Simulation summary

When the gas-phase reaction ZnCl2 + H2S → ZnCl(SH) + HCl is calculated with transition-state theory on ωB97M(2)//PBE0-D3(BJ) (remark: not checked against measurements; the barrier from the reactants' complex may be much higher), the log10 of the pseudo-first-order rate coefficient (s⁻¹) at 200 °C under 100 Pa of the co-reactant is -0.6, the log10 of the pseudo-first-order rate coefficient (s⁻¹) at 300 °C under 100 Pa of the co-reactant is 0.2 and the log10 of the pseudo-first-order rate coefficient (s⁻¹) at 400 °C under 100 Pa of the co-reactant is 0.8.
We ran r²SCAN+rVV10 on the removal of one surface atom as AlF3(g) on initially bare AlN(10-10), after adsorbing 4.3 HF per nm² (0.93 nm² cell) (remark: not checked against measurements; an upper bound) and found that its removal energy of the most easily removed site found, with surface species providing any ligands is 7.57 eV.
When an O atom (neighbours Ga at 1.83 Å (which has 4 O), In at 2.10 Å (5 O), In at 2.13 Å (5 O); 3.0 Å from the defect) at an O vacancy holding one H (charge +1; as H on metal; the missing O was bonded to 3 In and 1 Ga; nearest metals Ga at 1.7 Å, In at 2.2 Å, In at 2.5 Å, Ga at 3.3 Å and In at 3.4 Å) in amorphous In-Ga oxide (In:Ga = 3:1) is calculated with LAK on r²SCAN geometries (remark: such values missed their lab check; a learned potential made the glass), the NQCC C_Q for ¹⁷O is 4.34 MHz and the asymmetry parameter of the nuclear quadrupole interaction is 0.33.
We ran DFT-HSE06 on orthorhombic Hg₂Cs (No. 74) (r2SCAN-optimized geometry with lattice parameters a < b < c) and found that its areal ballistic conductance for transport normal to the (001) plane is 0.224 ×10¹⁵ S/m², its areal ballistic conductance for transport normal to the (100) plane is 0.291 ×10¹⁵ S/m², its areal ballistic conductance for transport normal to the (010) plane is 0.241 ×10¹⁵ S/m², its areal ballistic conductance for transport normal to the (110) plane is 0.277 ×10¹⁵ S/m², its areal ballistic conductance for transport normal to the (101) plane is 0.262 ×10¹⁵ S/m² and its areal ballistic conductance for transport normal to the (011) plane is 0.232 ×10¹⁵ S/m².
When an M-phase (P21/c) Hf₀.₅Zr₀.₅O₂ (001) film with 4 layers of metal ions and vacuum on both sides (Hf planes alternating with Zr planes, H₂O coverage: 2 per 27 Å² cell on each face) is calculated with one-shot HSE06 on r²SCAN+rVV10 orbitals and geometries (remark: this method missed its lab check; sensitive to the arrangement of H; the k-mesh can miss a band edge), the bulk-referenced ionization potential on the side with the higher vacuum level is 7.16 eV and the depth of the bulk valence band maximum below the lower of the two surface vacuum levels is 6.98 eV.
We ran harmonic transition-state theory on RPBE//rev-vdW-DF2 on CH₂CCH₂(ads) → CH₂CCH(ads) + H(ads) on the Mo(321) surface and found that its log10 k_fwd (s⁻¹) at 200 °C is 9.7, its log10 k_fwd (s⁻¹) at 300 °C is 10.3, its log10 k_fwd (s⁻¹) at 400 °C is 10.8, its log10 of the reverse rate constant in s⁻¹ at 300 °C, per site at unit coverages is 2.4 and its log10 of the reactive sticking coefficient at 300 °C is 0.0.
We ran DFT (LDA) on monoclinic (P21/c) Hf0.5Zr0.5O2 with Gd on 6.25% of the cation sites and F on 3.12% of the anion sites (stress-free, one quasi-random Hf15Zr15Gd2O62F2 cell) (remark: not checked against measurements) and found that its average high-frequency dielectric constant ε_∞ is 5.03.
When e + WF(NH₂) → NH₂ + WF+ + 2e (dissociative ionization, gas phase) is calculated with ωB97M-V//ωB97X-D3(BJ) (remark: not checked against measurements; a ground state's spin is unsure), the minimum energy thermochemically required for the reaction at 0 K is 12.61 eV.
When a ferroelectric Pca2_1 Hf₀.₅Zr₀.₅O₂(001) film sandwiched between Nb(110) electrodes under short-circuit conditions (thickness 8 cation planes, chemically ordered alloy, bcc-Nb strained in plane to the ferroelectric, atomically sharp interfaces, monodomain, polarization with respect to the cubic fluorite phase) is calculated with r²SCAN+rVV10 (remark: not checked against measurements), the out-of-plane zero-field polarization of the structure at the film center, relative to cubic fluorite is 53.7 μC cm⁻², the electric displacement field at the center of the film is 53.1 μC cm⁻², the ε_zz at the film center (relative to bulk at the same in-plane lattice) is -0.1 % and the bulk value of the average out-of-plane cation–anion polar shift is 0.29 Å.
When an ordered monolayer of the phosphonic acid C10H6F17O3P (R-PO(OH)2 → RPO3H* + ½ H2, R = 1H,1H,2H,2H-perfluorodecyl) on bare (100)-oriented TiN surface (packing density 3.2 molecules/nm², 2 per supercell) is calculated with optB88-vdW on rev-vdW-DF2 geometries (remark: not checked against measurements; noisy by about 0.05 eV), the substrate work function before coating is 3.19 eV.
When gaseous SF4Cl⁻ (singlet, anion of: chlorotetrafluorosulfur) is calculated with ωB97X-D3(BJ), the maximum F-S-F angle is 171 deg.
When the reaction hfac* → CF3C(O)CC(CF3)O* + H* on Al-terminated θ-CuAl2(001) (hfac: hexafluoroacetylacetonate) is calculated with harmonic transition-state theory on optB88-vdW//rev-vdW-DF2 (remark: the same calculation in rev-vdW-DF2 missed its lab check on barriers; the saddle has no imaginary mode on a rigid slab; the surface itself rearranges; a much lower path may exist), the log10 of the reverse rate constant in s⁻¹ at 300 °C, per site at unit coverages is 1.4.
When a pair of neutral Tc and Pt atoms in vacuum (pair energy minus the sum of the isolated-atom energies, lowest state found) is calculated with scalar-relativistic r²SCAN (remark: not checked against measurements), the interaction energy ΔE_int at 0.4 Å is 7634.7 eV, the interaction energy ΔE_int at 0.45 Å is 5306.7 eV, the interaction energy ΔE_int at 0.5 Å is 3764.8 eV, the interaction energy ΔE_int at 0.6 Å is 2044.5 eV, the interaction energy ΔE_int at 0.7 Å is 1179.7 eV and the interaction energy ΔE_int at 0.8 Å is 690.8 eV.
We ran optB88-vdW//rev-vdW-DF2 on CHCHCO(ads) → CCHCO(ads) + H(ads) on the Co(0001) surface (remark: not checked against measurements) and found that its energy of reaction with all species adsorbed separately is 0.06 eV.
We ran HSE06+rVV10 on r²SCAN+rVV10 geometries on one Zn atom on suspended single-layer 1T-PtSe₂ with a closest-spaced pair of V_Se, one per face (remark: not checked against measurements; leaving the opening costs more) and found that its penetration barrier through the sheet from the landing site is 0.68 eV.
When the reaction Si-N + H2 → Si-H + H-N of one molecule with one Si-N bond in a-SiCN:H with 39 at.% H (modeled as Si₃₆N₂₂C₂₈H₅₄) (one site selected as typical, initial bond length 1.78 Å, attacked Si linked to 3 N and 1 C, leaving-group N to 3 Si at 120° and 125° to the bond being broken) is calculated with r²SCAN+rVV10 (remark: barely checked against measurements; the glass is a bond-switching model; other bonds change too; probably about 0.2 eV too low, to judge by coupled cluster on molecules; the highest of 3 saddles; a higher saddle may lie on the way), the TS energy (relative to the isolated molecule and bare glass) is 2.25 eV and the barrier height from the molecule's lowest-energy configuration adjacent to the bond is 2.33 eV.